Q: What does r²SCAN give for γ-lithium tetrathiophosphate (temperature: 300 K)?
A: The lattice thermal conductivity κL in the a direction is 4.4 W m⁻¹ K⁻¹, the κL along b is 3.9 W m⁻¹ K⁻¹ and the phonon thermal conductivity parallel to c is 5.5 W m⁻¹ K⁻¹.

Task: estimate the r²SCAN result for Bi2LuO4Br (P4/mmm) (temperature: 300 K).
Answer: phononic part of the thermal conductivity 6.1 W m⁻¹ K⁻¹, isotope-pure lattice thermal conductivity (LTC) 6.1 W m⁻¹ K⁻¹, lattice thermal conductivity κL for 100 nm grains 4.4 W m⁻¹ K⁻¹, lattice thermal diffusivity αL 2.9 mm²/s, CV 2.07 MJ/(m³ K) and heat-capacity-weighted anharmonic phonon linewidth as a percentage of frequency 3.0